{"compound": "A15 Nb3Si", "system": "Ru substituting for Nb (RuNb), 1-in-24 replacement", "method": "r²SCAN+rVV10+SOC", "ΔE_sub [eV]": -0.82}
{"compound": "ScTlGeBr6", "space_group": "P312", "system": "(11-20) surface, 14.0 Å film", "method": "LDA", "remark": "doubtful: it includes the strain energy of another functional's geometry", "surface energy σ [J m-2]": 0.23}
{"compound": "MgSc4Al5", "space_group": "P4/mmm", "system": "(101) surface, 9.3 Å film", "method": "SOGGA", "density of states within about 0.2 eV of the Fermi energy [states/eV per atom]": 0.887}
{"compound": "K2Mg2Si2O7", "space_group": "P-31m, trigonal", "system": "(10-10) facet, 13.2 Å slab", "method": "r2SCAN", "surface energy σ [J m-2]": 0.83}
{"compound": "BaPdCl4", "space_group": "Pbcn, orthorhombic", "method": "HSE06", "theoretical HOMO-LUMO gap [eV]": 3.104}
{"compound": "SrAgCu", "space_group": "P-6m2, hexagonal", "system": "(11-20) facet, 13.4 Å slab", "method": "HSE06", "electron work function [eV]": 3.07}
{"compound": "Hg8Zn4Se6Te3S3", "space_group": "Cm, monoclinic", "method": "r2SCAN", "formation energy per atom [eV per atom]": -0.37}
{"compound": "Ni4AuS8", "space_group": "F-43m", "system": "neutral S vacancy (3-fold site), 26-atom cell", "method": "HSE06", "density of states within about 0.4 eV of the Fermi energy [states/eV per atom]": 0.309}
{"compound": "Sc2IrNiPt2", "space_group": "C2/m, monoclinic", "method": "r2SCAN", "volume [A^3/atom]": 16.1}
{"compound": "Au8Ge", "space_group": "I4/mmm, tetragonal", "system": "(110) facet, 6.2 Å slab", "method": "HSE03", "remark": "doubtful", "density of states within about 0.2 eV of the Fermi energy [states/eV per atom]": 0.367}
{"compound": "BaMg2Bi2", "space_group": "I4/mmm", "system": "(101) surface, 8.8 Å film", "method": "mBEEF", "valence band maximum below the vacuum level [eV]": 4.45}
{"compound": "AgLiCdSiS4", "space_group": "I-4, tetragonal", "method": "mBJ", "median ħω of optical transitions [eV]": 7.633}